KGaCr$_2$O$_8$ (No. 147); r2SCAN meta-GGA; effective mass of electrons 2.40 m_0
fergusonite CeNbO$_4$; r2SCAN+U; effective mass of electrons 2.10 m_0
C20H18O2 (P-1); r2SCAN+rVV10; effective mass of electrons 50.00 m_0
Be2ZnH6 (Ibam); r2SCAN meta-GGA; effective mass of electrons 0.58 m_0
tetragonal LiNa2AsS4 (#121); r2SCAN meta-GGA; effective mass of electrons 0.68 m_0
BaGa$_2$Si$_2$O$_8$ (No. 14); r2SCAN meta-GGA; effective mass of electrons 0.47 m_0
K$_3$TlCr$_2$O$_8$ (No. 164); r2SCAN meta-GGA; effective mass of electrons 3.30 m_0
K2Po(OH)6 (R-3); r2SCAN meta-GGA; effective mass of electrons 0.76 m_0
C$_{10}$H$_{10}$BCl$_3$CuF$_4$N$_2$S$_2$ (No. 2); r2SCAN+rVV10; effective mass of electrons 49.00 m_0
MgHgSn$_2$P$_4$ (No. 82); r2SCAN+rVV10; effective mass of electrons 0.10 m_0
Tl$_3$As$_2$F$_9$ (No. 164); r2SCAN meta-GGA; effective mass of electrons 0.94 m_0
CaYAgTe$_3$ (No. 63); r2SCAN+rVV10; effective mass of electrons 0.68 m_0
BaSi2O5 (Pnma); r2SCAN meta-GGA; effective mass of electrons 0.49 m_0
LiIn2GaI4 (P2/m); r2SCAN+rVV10; effective mass of electrons 0.32 m_0
PdPtS$_2$ (No. 47); r2SCAN meta-GGA; effective mass of electrons 0.84 m_0
KLiMnBr4 (P21/m); r2SCAN+U+rVV10; effective mass of electrons 0.62 m_0
AcInTe$_2$ (No. 166); r2SCAN+rVV10; effective mass of electrons 0.52 m_0
Cs2Sc2TeSe3 (P3m1); r2SCAN+rVV10; effective mass of electrons 0.66 m_0
C$_6$H$_6$N$_2$O$_3$ (No. 2); r2SCAN+rVV10; effective mass of electrons 4.50 m_0
Rb$_2$Sm$_2$ZrSe$_6$ (No. 12); r2SCAN+rVV10; effective mass of electrons 0.72 m_0
C16H16BrF3O2 (P21); r2SCAN+rVV10; effective mass of electrons 15.00 m_0
C$_{10}$H$_{14}$Cl$_2$MnN$_2$O$_2$ (No. 2); r2SCAN+rVV10; effective mass of electrons 8.60 m_0
Li2WSiN4 (I-4); r2SCAN meta-GGA; effective mass of electrons 0.96 m_0
MgInF$_5$ (No. 15); r2SCAN meta-GGA; effective mass of electrons 0.59 m_0